First-principles data

## V_O near the a-SiO₂/a-InGaZnO₄ interface, mixed Ga/In coordination (1 Ga, 2 In), 1.3 Å inside a-InGaZnO₄ from interface 1
TASK results
remark: one site in one model; the glass itself may hold the carrier; not converged with the cell's size; a lower structure may be missing; the same calculation in HSE06 missed its lab check
Fermi level above the amorphous InGaZnO₄ VBM at which charge states +2 and 0 have equal formation energy: 2.00 eV

## O vacancy with 2 added H atoms near the amorphous Al₂O₃/amorphous InGaZnO₄ interface, 1.2 angstroms inside the Al₂O₃ (amorphous) from interface 1
HSE results
remark: one site in one model; the passivant doesn't stay bonded at the defect; includes a wider rearrangement of the stack; an unsure charge correction; its depth differs with its charge; this method missed its lab check
Fermi level above the amorphous InGaZnO₄ VBM at which charge states +4 and +2 have equal formation energy: 2.62 eV